Simulation summary

## gaseous SiF3(NCO), name: trifluoro(isocyanato)silane
ωB97M-V without VV10//ωB97X-D3(BJ) results
remark: not checked against measurements
static isotropic electronic polarizability α_iso: 6.27 Å^3

## gaseous SiF2Br, name: bromodifluorosilyl radical
ωB97M-V without VV10//ωB97X-D3(BJ) results
remark: not checked against measurements
static isotropic electronic polarizability α_iso: 7.24 Å^3

## gaseous IrCp(NCMe), name: (acetonitrile)(cyclopentadienyl)iridium
ωB97M-V without VV10//ωB97X-D3(BJ) results
remark: not checked against measurements
static isotropic electronic polarizability α_iso: 20.7 Å^3

## gaseous LaH(NHMe)2, name: hydridobis(methylamido)lanthanum
ωB97M-V without VV10//ωB97X-D3(BJ) results
remark: not checked against measurements
static isotropic electronic polarizability α_iso: 14.8 Å^3

## gaseous Rh(Me-amd)2, name: bis(N,N'-dimethylacetamidinato)rhodium
ωB97M-V without VV10//ωB97X-D3(BJ) results
remark: not checked against measurements
static isotropic electronic polarizability α_iso: 26.4 Å^3

## gaseous GaMe(OSiMe3), name: methyl(trimethylsiloxo)gallium
ωB97M-V without VV10//ωB97X-D3(BJ) results
remark: not checked against measurements
static isotropic electronic polarizability α_iso: 17.2 Å^3

## gaseous BH2(vinyl), name: vinylborane
ωB97M-V without VV10//ωB97X-D3(BJ) results
remark: not checked against measurements
static isotropic electronic polarizability α_iso: 6.29 Å^3

## gaseous B(OEt)2, name: diethoxoboron
ωB97M-V without VV10//ωB97X-D3(BJ) results
remark: not checked against measurements
static isotropic electronic polarizability α_iso: 11.6 Å^3